compound  symmetry  functional  remark  top optical phonon [cm-1]
CuYP  P$\bar{6}$m2  optPBE-vdW  without LO-TO splitting  334